1. hexagonal VSi2 (#180), off-stoichiometric, +0.2 at.% Si: r²SCAN + dilute-defect thermodynamics (remark: this method missed its lab check on diffusion in compounds; a lower path may exist) effective activation energy for V interstitial-mediated diffusion in the basal plane at 300 °C (formation + migration) 9.17 eV